[rev-vdW-DF2] α-cristobalite SiO2(101) with 4.9 single silanols per nm², band of the rock of CH3 bonded to Si (the highest in wavenumber of 3 such; 3 modes per cell) at the reacting site before the step O-SiMe3* + SiCl4 → O-SiCl3* + SiMe3Cl (earlier: SiMe3(NMe2) binds at O-H and loses NMe2 as HNMe2), 1.6 nm² cell (remark: such values missed their lab check in r2SCAN+rVV10): intensity-weighted centroid of the harmonic frequencies = 839 1/cm